Relaxed structures from a DFT study of interstitial Cu in GeSi3 (P-4m2)

They can include metastable forms and reference structures, such as a clean host or a free molecule. Learned potentials proposed many of the starting structures, and made any amorphous part.

A periodic cell (CuGe12Si36, charge +1), relaxed in r2SCAN:
49
Lattice="-3.8855 -7.7711 -5.4926 3.8855 -7.7711 5.4926 -7.7711 3.8855 5.4926" pbc="T T T"
Si -5.808 -5.83 -2.759
Cu -3.907 -7.771 -2.733
Si -1.936 -11.659 -1.431
Si -5.878 -7.771 -1.364
Si -1.87 -7.773 -1.381
Si -5.79 -3.885 -1.424
Si -1.941 -3.891 -1.437
Ge -3.857 -11.666 -0.005
Ge -3.867 -7.773 0.021
Ge -7.738 -3.889 -0.028
Ge -3.86 -3.875 -0.008
Si 0.019 -13.558 1.328
Si 0.026 -1.983 1.331
Si -3.86 -9.733 1.391
Si 0.024 -9.72 1.4
Si -7.745 -5.81 1.39
Si -3.86 -5.811 1.388
Si 0.021 -5.828 1.399
Si -7.743 -1.956 1.372
Si -3.862 -1.932 1.382
Si -5.803 -9.716 2.73
Si -1.92 -9.712 2.735
Si -9.69 -5.827 2.729
Si -5.802 -5.831 2.731
Si -1.923 -5.829 2.737
Si -9.69 -1.952 2.718
Si -5.807 -1.95 2.728
Si -1.92 -1.94 2.735
Si -5.812 -0.001 4.049
Si -5.784 -11.66 4.055
Si -5.788 -7.775 4.06
Si -1.924 -7.773 4.071
Si 1.944 -7.777 4.059
Si -5.787 -3.889 4.061
Si -1.903 -3.886 4.073
Ge -7.747 -7.725 5.436
Ge -7.76 -0.047 5.439
Ge -3.861 -7.777 5.483
Ge 0.017 -7.774 5.475
Ge -7.693 -3.888 5.513
Ge -3.851 -3.888 5.471
Ge -3.934 -0.003 5.532
Si -3.858 -5.831 6.867
Si 0.024 -5.843 6.873
Si -3.864 -1.965 6.888
Si -5.796 -5.832 8.216
Si -1.919 -5.828 8.214
Si -5.806 -1.945 8.225
Ge -3.862 -3.884 10.924
